## ordered Mg0.125Zn0.875Se (F-43m, #216), substitutional Ta impurity at the Mg site (Ta_Mg), alloy with ordered site occupancies
HSE06 results
no-phonon line energy for electron trapping by the defect in charge state +2: 1.52 eV
reorganization energy for electron capture by the q = +2 defect: 0.29 eV
average phonon energy ⟨ħω⟩ for electron trapping at a defect of charge +2: 25 meV
lower bound on the Huang–Rhys factor S for electron capture in charge state +2: 11.5
classical activation energy for non-radiative electron capture by a centre of charge +2: 1.31 eV
vertical emission energy for radiative electron capture by the +2 state: 1.23 eV

## 1T-hafnium(IV) sulfide (P-3m1, #164), substitutional Pd impurity at the Hf site (Pd_Hf)
HSE06 results
remark: a lower state may be missing
ZPL for capture of a valence-band hole (initial charge state -1): 1.19 eV
reorganisation energy λ for hole capture by a centre of charge -1: 0.65 eV
average phonon energy for hole capture in charge state -1: 26 meV
lower bound to the Huang-Rhys S factor for hole capture at a centre in charge state -1: 24.8
classical barrier height Eb for nonradiative h⁺ capture at q = -1: 0.11 eV
luminescence band maximum for radiative capture of a hole by the defect with charge -1: 0.54 eV

## ordered Ga0.5Al0.5Sb (P-4m2, #115), substitutional Hf impurity at the Al site (Hf_Al), alloy with ordered site occupancies
r²SCAN+rVV10 with HSE06 band edges results
remark: this method missed its lab check on levels
ZPL for capture of a valence-band hole (initial charge state 0): 0.83 eV
reorganisation energy λ for hole capture by a centre of charge 0: 0.05 eV
emission FWHM at 300 K for hole capture in charge state 0: 0.12 eV

## ordered Mg0.5Zn0.5Se (P-4m2, #115), substitutional Bi impurity at the Se site (Bi_Se), alloy with ordered site occupancies
DD-RSH-CAM results
remark: this method missed its lab check on levels
ZPL for capture of a valence-band hole (initial charge state -1): 2.20 eV
reorganisation energy λ for hole capture by a centre of charge -1: 0.51 eV
average phonon energy for hole capture in charge state -1: 29 meV
lower bound to the Huang-Rhys S factor for hole capture at a centre in charge state -1: 17.6
classical barrier height Eb for nonradiative h⁺ capture at q = -1: 1.42 eV
luminescence band maximum for radiative capture of a hole by the defect with charge -1: 1.70 eV

## As2Se3 (C2/m), interstitial Ni
HSE06 results
remark: a lower state may be missing; this method missed its lab check on levels
ZPL for capture of a valence-band hole (initial charge state +1): 0.55 eV

## ordered Ga0.875Al0.125As (F-43m, #216), substitutional Sb impurity at the Ga site (Sb_Ga), ordered alloy, Wyckoff position 4a, coordinated by 4 As at an average distance of 2.46 Å
DD-RSH-CAM results
ZPL for capture of a valence-band hole (initial charge state +1): 0.89 eV
reorganisation energy λ for hole capture by a centre of charge +1: 0.22 eV
average phonon energy for hole capture in charge state +1: 22 meV
lower bound to the Huang-Rhys S factor for hole capture at a centre in charge state +1: 10.0
classical barrier height Eb for nonradiative h⁺ capture at q = +1: 0.49 eV
luminescence band maximum for radiative capture of a hole by the defect with charge +1: 0.67 eV

## cubic BAs, Er-on-B substitution
HSE06 results
remark: not converged with the cell's size
no-phonon line energy for electron trapping by the defect in charge state +1: 1.30 eV
reorganization energy for electron capture by the q = +1 defect: 0.39 eV
average phonon energy ⟨ħω⟩ for electron trapping at a defect of charge +1: 24 meV
classical activation energy for non-radiative electron capture by a centre of charge +1: 0.53 eV
vertical emission energy for radiative electron capture by the +1 state: 0.91 eV
emission FWHM at 300 K for electron capture in charge state +1: 0.35 eV

## zinc-blende boron monophosphide (F-43m, #216), substitutional Pd impurity at the B site (Pd_B)
r²SCAN with HSE06 band edges results
no-phonon line energy for electron trapping by the defect in charge state +1: 1.11 eV
reorganization energy for electron capture by the q = +1 defect: 0.12 eV
average phonon energy ⟨ħω⟩ for electron trapping at a defect of charge +1: 58 meV
lower bound on the Huang–Rhys factor S for electron capture in charge state +1: 2.1
classical activation energy for non-radiative electron capture by a centre of charge +1: 1.99 eV
emission FWHM at 300 K for electron capture in charge state +1: 0.22 eV

## ordered GeSe0.25S0.75 (P-1, #2), substitutional B impurity at the Ge site (B_Ge), ordered alloy, Wyckoff 2i, site coordination 2 S + 1 Se, d_avg = 2.47 Å
r²SCAN+rVV10 with HSE06 band edges results
remark: this method missed its lab check on levels
ZPL for capture of a valence-band hole (initial charge state -1): 0.97 eV

## alpha-Ga2O3 (R-3c), Ir on Ga's site
DD-RSH-CAM results
ZPL for capture of a valence-band hole (initial charge state 0): 3.10 eV
reorganisation energy λ for hole capture by a centre of charge 0: 0.87 eV
average phonon energy for hole capture in charge state 0: 76 meV
lower bound to the Huang-Rhys S factor for hole capture at a centre in charge state 0: 11.4
classical barrier height Eb for nonradiative h⁺ capture at q = 0: 1.43 eV
luminescence band maximum for radiative capture of a hole by the defect with charge 0: 2.23 eV

## sphalerite zinc telluride, Mn interstitial (Mn_i)
r²SCAN+rVV10 with HSE06 band edges results
remark: a lower state may be missing; the guest may have taken a host atom's site
ZPL for capture of a valence-band hole (initial charge state 0): 1.41 eV
reorganisation energy λ for hole capture by a centre of charge 0: 0.21 eV
average phonon energy for hole capture in charge state 0: 17 meV
lower bound to the Huang-Rhys S factor for hole capture at a centre in charge state 0: 12.6
classical barrier height Eb for nonradiative h⁺ capture at q = 0: 1.72 eV
emission FWHM at 300 K for hole capture in charge state 0: 0.25 eV

## cubic Sc2O3 (Ia-3), Pd on Sc's site, on the 8a site with 6 O neighbours at a mean 2.12 Å
r²SCAN with HSE06 band edges results
no-phonon line energy for electron trapping by the defect in charge state 0: 2.87 eV
reorganization energy for electron capture by the q = 0 defect: 1.25 eV
average phonon energy ⟨ħω⟩ for electron trapping at a defect of charge 0: 66 meV
lower bound on the Huang–Rhys factor S for electron capture in charge state 0: 18.8
classical activation energy for non-radiative electron capture by a centre of charge 0: 0.52 eV
emission FWHM at 300 K for electron capture in charge state 0: 0.73 eV

## orthorhombic strontium bismuth tantalum oxide (Cmc21, #36), substitutional Cr impurity at the Ta site (Cr_Ta)
HSE06 results
remark: a charge may not be stable; this method missed its lab check on levels
no-phonon line energy for electron trapping by the defect in charge state -1: 2.23 eV
reorganization energy for electron capture by the q = -1 defect: 1.32 eV
average phonon energy ⟨ħω⟩ for electron trapping at a defect of charge -1: 78 meV
lower bound on the Huang–Rhys factor S for electron capture in charge state -1: 17.0
classical activation energy for non-radiative electron capture by a centre of charge -1: 0.16 eV
vertical emission energy for radiative electron capture by the -1 state: 0.91 eV

## ordered AlSb0.125As0.875 (F-43m, #216), substitutional C impurity at the Al site (C_Al), ordered alloy, 16e site, first shell of 3 As and 1 Sb atoms, mean neighbour distance 2.49 Å
HSE06 results
remark: this method missed its lab check on levels
ZPL for capture of a valence-band hole (initial charge state 0): 1.24 eV
reorganisation energy λ for hole capture by a centre of charge 0: 0.15 eV
average phonon energy for hole capture in charge state 0: 36 meV
lower bound to the Huang-Rhys S factor for hole capture at a centre in charge state 0: 4.2
classical barrier height Eb for nonradiative h⁺ capture at q = 0: 1.95 eV
luminescence band maximum for radiative capture of a hole by the defect with charge 0: 1.09 eV

## zinc-blende cadmium(II) telluride (F-43m, #216), substitutional Mo impurity at the Cd site (Mo_Cd)
r²SCAN+rVV10 with HSE06 band edges results
no-phonon line energy for electron trapping by the defect in charge state +2: 1.02 eV
reorganization energy for electron capture by the q = +2 defect: 0.26 eV
average phonon energy ⟨ħω⟩ for electron trapping at a defect of charge +2: 13 meV
lower bound on the Huang–Rhys factor S for electron capture in charge state +2: 19.4
classical activation energy for non-radiative electron capture by a centre of charge +2: 0.56 eV
emission FWHM at 300 K for electron capture in charge state +2: 0.28 eV

## zirconium(IV) silicate (I41/amd, #141), substitutional B impurity at the O site (B_O)
HSE06 results
remark: a charge may not be stable
ZPL for capture of a valence-band hole (initial charge state +2): 3.71 eV
reorganisation energy λ for hole capture by a centre of charge +2: 1.88 eV
average phonon energy for hole capture in charge state +2: 78 meV
lower bound to the Huang-Rhys S factor for hole capture at a centre in charge state +2: 24.0
classical barrier height Eb for nonradiative h⁺ capture at q = +2: 0.44 eV
luminescence band maximum for radiative capture of a hole by the defect with charge +2: 1.83 eV

## ordered AlSb0.5As0.5 (P-4m2, #115), substitutional Cr impurity at the Al site (Cr_Al), alloy with ordered site occupancies
r²SCAN+rVV10 with HSE06 band edges results
remark: this method missed its lab check on levels
ZPL for capture of a valence-band hole (initial charge state -1): 1.00 eV
reorganisation energy λ for hole capture by a centre of charge -1: 0.15 eV
average phonon energy for hole capture in charge state -1: 26 meV
lower bound to the Huang-Rhys S factor for hole capture at a centre in charge state -1: 5.8
classical barrier height Eb for nonradiative h⁺ capture at q = -1: 1.23 eV
emission FWHM at 300 K for hole capture in charge state -1: 0.21 eV

## ordered In0.25Al0.75P (P-43m, #215), substitutional La impurity at the In site (La_In), alloy with ordered site occupancies
DD-RSH-CAM results
no-phonon line energy for electron trapping by the defect in charge state +1: 2.35 eV
reorganization energy for electron capture by the q = +1 defect: 0.30 eV
average phonon energy ⟨ħω⟩ for electron trapping at a defect of charge +1: 30 meV
lower bound on the Huang–Rhys factor S for electron capture in charge state +1: 10.2
classical activation energy for non-radiative electron capture by a centre of charge +1: 3.48 eV
vertical emission energy for radiative electron capture by the +1 state: 2.05 eV

## zinc-blende ZnS, substitutional B impurity at the S site (B_S)
r²SCAN with HSE06 band edges results
no-phonon line energy for electron trapping by the defect in charge state 0: 1.73 eV
reorganization energy for electron capture by the q = 0 defect: 0.50 eV
average phonon energy ⟨ħω⟩ for electron trapping at a defect of charge 0: 34 meV
lower bound on the Huang–Rhys factor S for electron capture in charge state 0: 14.6
classical activation energy for non-radiative electron capture by a centre of charge 0: 0.74 eV
emission FWHM at 300 K for electron capture in charge state 0: 0.41 eV

## 2H-MoS2 (P63/mmc), Co on Mo's site
HSE06 results
remark: this method missed its lab check on levels
no-phonon line energy for electron trapping by the defect in charge state 0: 0.98 eV
reorganization energy for electron capture by the q = 0 defect: 0.02 eV
vertical emission energy for radiative electron capture by the 0 state: 0.96 eV
emission FWHM at 300 K for electron capture in charge state 0: 0.07 eV

## ordered In0.25Al0.75As (P-43m, #215), substitutional Co impurity at the Al site (Co_Al), alloy with ordered site occupancies
r²SCAN with HSE06 band edges results
remark: this method missed its lab check on levels
no-phonon line energy for electron trapping by the defect in charge state 0: 1.61 eV
reorganization energy for electron capture by the q = 0 defect: 0.21 eV
average phonon energy ⟨ħω⟩ for electron trapping at a defect of charge 0: 27 meV
lower bound on the Huang–Rhys factor S for electron capture in charge state 0: 7.9
classical activation energy for non-radiative electron capture by a centre of charge 0: 2.30 eV
emission FWHM at 300 K for electron capture in charge state 0: 0.26 eV

## alpha-tellurium(IV) oxide, substitutional Pt impurity at the Te site (Pt_Te)
DD-RSH-CAM results
no-phonon line energy for electron trapping by the defect in charge state -1: 3.00 eV
reorganization energy for electron capture by the q = -1 defect: 1.30 eV
average phonon energy ⟨ħω⟩ for electron trapping at a defect of charge -1: 58 meV
lower bound on the Huang–Rhys factor S for electron capture in charge state -1: 22.3
classical activation energy for non-radiative electron capture by a centre of charge -1: 0.55 eV
vertical emission energy for radiative electron capture by the -1 state: 1.69 eV

## zinc-blende GeSi (F-43m), Ce on Si's site
r²SCAN with HSE06 band edges results
remark: not converged with the cell's size; a charge may not be stable; not checked against measurements
ZPL for capture of a valence-band hole (initial charge state -1): 0.57 eV

## ordered Mg0.5Zn0.5O (Pmc21, #26), substitutional N impurity at the O site (N_O), ordered alloy, 2a site coordinated by 2 Mg and 2 Zn at an average distance of 1.98 Å
HSE06 results
remark: not checked against measurements
ZPL for capture of a valence-band hole (initial charge state -1): 2.35 eV
reorganisation energy λ for hole capture by a centre of charge -1: 0.85 eV
average phonon energy for hole capture in charge state -1: 60 meV
lower bound to the Huang-Rhys S factor for hole capture at a centre in charge state -1: 14.1
classical barrier height Eb for nonradiative h⁺ capture at q = -1: 0.67 eV
luminescence band maximum for radiative capture of a hole by the defect with charge -1: 1.51 eV